* monoclinic HfO2 (space group P21/c), Mo on Hf's site, charge 0, spin 1, about C1 symmetry: DD-PBE0 on HSE06 geometries net spin on all the Hf atoms 0.04 electrons, net spin on all the Mo atoms 1.63 electrons, net spin on all the O atoms 0.34 electrons